Computed values

formula & case & theory & remark & thermochemical threshold at 0 K [eV] \\
\hline
the gas-phase dissociative electron attachment e⁻ + PO2Cl → POCl + O⁻ & - & r²SCAN-D4//ωB97X-D3(BJ) & not checked against measurements & 3.54 \\
dissociative electron capture by RuH(PF3) in the gas phase giving RuH + PF3⁻ & - & PBE0-D3(BJ)//ωB97X-D3(BJ) & not checked against measurements & 2.25 \\
formation of the RuF2⁺/OH⁻ ion pair in electron collisions with free RuF2(OH) molecules & - & B2GP-PLYP-D3(BJ)//ωB97X-D3(BJ) & not checked against measurements & 11.06 \\
gas-phase dissociative ionization e⁻ + AlH3(NHMe2) → AlH3 + HNMe2⁺ + 2 e⁻ & - & CCSD(T)//ωB97X-D3(BJ) & not checked against measurements & 9.68 \\
gas-phase dissociative electron attachment e⁻ + Zr(vinyl)Cl3 → ZrCl3 + C2H3⁻ & - & r²SCAN-D4//ωB97X-D3(BJ) & not checked against measurements & 2.76 \\
NF2CF2⁺ formation from gas-phase CF3NF2 (e⁻ + CF3NF2 → NF2CF2⁺ + F + 2e⁻) & parent molecule: pentafluoromethylamine & ωB97M-V//ωB97X-D3(BJ) & - & 14.03 \\
gas-phase ion-pair formation e⁻ + InMe(nBu) → InMe⁻ + nBu⁺ (rearranged) + e⁻ & - & ωB97M-V//ωB97X-D3(BJ) & not checked against measurements & 7.78 \\
the gas-phase dissociative electron attachment e⁻ + Nb(NtBu)Cl3 → Nb(NtBu)Cl2 + Cl⁻ & - & r²SCAN-D4//ωB97X-D3(BJ) & not checked against measurements & 1.10 \\
gas-phase dissociative ionization e⁻ + VCl3(OEt) → VCl2(OEt)⁺ + Cl + 2 e⁻ & - & B2GP-PLYP-D3(BJ)//ωB97X-D3(BJ) & not checked against measurements & 11.40 \\
the gas-phase dissociative electron attachment e⁻ + MgEt(NH2) → MgEt⁻ + NH2 & - & ωB97M-V//ωB97X-D3(BJ) & not checked against measurements & 2.76 \\
the gas-phase ion-pair formation e⁻ + Mo(CO)5(OH2) → Mo(CO)5⁻ + H2O⁺ + e⁻ & - & r²SCAN-D4//ωB97X-D3(BJ) & not checked against measurements & 11.03 \\
gas-phase ion-pair formation e⁻ + TaO(OMe)2 → Ta(OMe)2⁺ + O⁻ + e⁻ & - & ωB97M-V//ωB97X-D3(BJ) & not checked against measurements; a ground state's spin is unsure & 12.77 \\
SiCl3⁻ + OAc channel of dissociative attachment to SiCl3(OAc) in the gas phase & - & B2GP-PLYP-D3(BJ)//ωB97X-D3(BJ) & not checked against measurements & 2.10 \\
the gas-phase dissociative ionization e⁻ + IrCl2(NH2) → IrCl2⁺ + NH2 + 2 e⁻ & - & CCSD(T)//ωB97X-D3(BJ) & not checked against measurements & 12.70 \\
gas-phase dissociative electron attachment e⁻ + Si(O)MeCl → Si(O)Me + Cl⁻ & - & r²SCAN-D4//ωB97X-D3(BJ) & not checked against measurements & 0.93 \\
formation of the AlCl(AsH3)⁺/Cl⁻ ion pair in electron collisions with free AlCl2(AsH3) molecules & - & ωB97M-V//ωB97X-D3(BJ) & not checked against measurements & 7.38 \\
formation of the GaF⁺/NH2⁻ ion pair in electron collisions with free GaF(NH2) molecules & - & ωB97M-V//ωB97X-D3(BJ) & not checked against measurements & 11.07 \\
gas-phase ion-pair formation e⁻ + ZnMe(CH2tBu) → Zn(CH2tBu)⁺ + CH3⁻ + e⁻ & - & PBE0-D3(BJ)//ωB97X-D3(BJ) & not checked against measurements & 9.78 \\
RhCl(NH2)⁺ formation from gas-phase RhCl2(NH2) (e⁻ + RhCl2(NH2) → RhCl(NH2)⁺ + Cl + 2e⁻) & - & r²SCAN-D4//ωB97X-D3(BJ) & not checked against measurements; a ground state's spin is unsure & 11.61 \\
SbFCl⁺ formation from gas-phase SbFCl2 (e⁻ + SbFCl2 → SbFCl⁺ + Cl + 2e⁻) & - & r²SCAN-D4//ωB97X-D3(BJ) & not checked against measurements & 12.01 \\
the gas-phase ion-pair formation e⁻ + GeOBr2 → GeOBr⁺ (rearranged) + Br⁻ + e⁻ & - & CCSD(T)//ωB97X-D3(BJ) & not checked against measurements & 8.41 \\
gas-phase EI fragmentation of In(allyl) giving [allyl]⁺ + In + 2e⁻ & - & CCSD(T)//ωB97X-D3(BJ) & not checked against measurements; a structure keeps a stray imaginary mode & 10.00 \\
gas-phase dissociative electron attachment e⁻ + PH2(OEt) → PH2⁻ + OEt & - & r²SCAN-D4//ωB97X-D3(BJ) & not checked against measurements; a structure keeps a stray imaginary mode & 1.92 \\
gas-phase dissociative ionization e⁻ + Hdmpd → CH3C(CH)CH3⁺ (rearranged) + CH3CCH2 + 2 e⁻ & parent molecule: 2,4-dimethyl-1,3-pentadiene & r²SCAN-D4//ωB97X-D3(BJ) & - & 11.43 \\
the gas-phase dissociative electron attachment e⁻ + cyclopentanone → C5H7O⁻ (SMILES O=C1[CH]CCC1) + H & - & PBE0-D3(BJ)//ωB97X-D3(BJ) & not checked against measurements & 2.25 \\
gas-phase dissociative electron attachment e⁻ + MoO2Cl(OMe) → MoO2Cl⁻ + OCH3 & - & ωB97M-V//ωB97X-D3(BJ) & not checked against measurements; unsure, as CCSD(T) disagrees; a ground state's spin is unsure & 1.48 \\
the gas-phase ion-pair formation e⁻ + HfCl2(NMe2) → HfCl2⁺ + NMe2⁻ + e⁻ & - & B2GP-PLYP-D3(BJ)//ωB97X-D3(BJ) & not checked against measurements & 11.22 \\
gas-phase dissociative electron attachment e⁻ + ZnMe(nBu) → Zn(nBu)⁻ + CH3 & - & CCSD(T)//ωB97X-D3(BJ) & not checked against measurements & 2.33 \\
process e⁻ + Ag(CO) → Ag⁻ + CO (DEA, gas phase) & - & ωB97M-V//ωB97X-D3(BJ) & not checked against measurements & -1.06 \\
the gas-phase dissociative ionization e⁻ + MnF3 → MnF2⁺ + F + 2 e⁻ & - & PBE0-D3(BJ)//ωB97X-D3(BJ) & not checked against measurements & 14.17 \\
appearance of Cl⁺ from gaseous BCl(NH2) under electron impact (co-products: B(NH2) + 2 e⁻) & - & B2GP-PLYP-D3(BJ)//ωB97X-D3(BJ) & not checked against measurements & 16.65 \\
appearance of F⁺ from gaseous C2F5Cl under electron impact (co-products: CF3CFCl + 2 e⁻) & parent molecule: chloropentafluoroethane & CCSD(T)//ωB97X-D3(BJ) & - & 22.30 \\